DFT results

Q: What does rev-vdW-DF2 give for Ir(C2H4)(acac)(ads) → Ir(C2H4)(ads) + acac(ads) on Ir(100) (acac: acetylacetonate) (remark: the saddle is mainly another motion than the bond's breaking)?
A: The Ir-O distance in the transition state (breaking bond) is 2.64 Å, the magnitude of the transition state's imaginary frequency (rigid slab) is 74 cm-1, the net Bader charge on the adsorbate in the transition state is -0.56 e and the zero-point correction to the forward barrier is -0.01 eV.